{"formula": "Sb2 Se5 W1", "sg": "P1", "xc": "r²SCAN+rVV10", "mass per unit volume [g/cm³]": 6.26, "E_hull (compound itself excluded from the hull) [meV atom⁻¹]": 44, "E_coh [eV/atom]": 3.80}
{"formula": "CaMnTiN3", "sg": "Pmmn", "xc": "r2SCAN", "mass per unit volume [g/cm³]": 4.11, "E_hull (compound itself excluded from the hull) [meV atom⁻¹]": 12, "E_coh [eV/atom]": 5.34, "N(EF) [per eV per atom]": 0.09}
{"formula": "GaSiSb", "sg": "Pmn21", "xc": "r²SCAN+rVV10", "magnetization M [μ_B/atom]": 0.00}
{"formula": "Ir2 O7 V1", "sg": "P21/c", "xc": "r²SCAN+rVV10", "average volume per atom [Å³ per atom]": 11.2}
{"formula": "Ru5 Ta4", "sg": "P-1", "case": "nonmagnetic calculation", "xc": "r2SCAN", "mass per unit volume [g/cm³]": 14.60, "E_coh [eV/atom]": 7.44, "N(EF) [per eV per atom]": 0.619}
{"formula": "Mn7CrO8", "sg": "P42/mmc", "xc": "r²SCAN+U", "enthalpy of formation [eV/atom]": -1.94}
{"formula": "B1 Pd1 Zr1", "sg": "Cmmm", "xc": "r2SCAN", "enthalpy of formation [eV/atom]": -0.68}
{"formula": "Ni2VGa", "sg": "Fm-3m", "xc": "r2SCAN", "mass per unit volume [g/cm³]": 8.36, "E_hull (compound itself excluded from the hull) [meV atom⁻¹]": 15, "E_coh [eV/atom]": 4.51, "N(EF) [per eV per atom]": 0.71}